Simulation summary

W (Im-3m), ordered alloy with Ca on 1 of 16 W sites, neutral W15Ca cell of symmetry Pm-3m | r2SCAN (remark: good to about 1 Å³) | volume difference from the pure host crystal per calcium atom 4.6 Å³